formula & space group & theory & result \\
\hline
MoCrGa & I4mm, #107 & r2SCAN & absorptive part ε$_2$ of the interband dielectric function averaged from 800 to 2500 nm 30 \\
Ba$_2$Pd$_4$AlSn & P$\bar{3}$m1, #164 & r2SCAN & bulk elastic modulus 59 GPa \\
Ti$_5$Al$_2$Sb & I4/mcm, #140 & r2SCAN & 3d orbital population per Ti atom (occupied states) 3.0; mean energy of the filled titanium 3d states measured from the Fermi level -1.19 eV; 3p orbital population per Al atom (occupied states) 2.5; mean energy of the filled aluminum 3p states measured from the Fermi level -2.28 eV; 5s orbital population per Sb atom (occupied states) 1.5; mean energy of the filled antimony 5s states measured from the Fermi level -10.49 eV \\
ScInBr4 & C2/m & r²SCAN+rVV10 & formation energy relative to the convex hull 50 meV/atom; atomisation energy per atom 3.63 eV atom⁻¹; mass density 4.21 g/cm^3 \\